Calculated properties

MgPt2Sn2 in P-3m1, no. 164
functional: r2SCAN+rVV10, calibrated
δIS(¹¹⁹Sn): 1.66 mm/s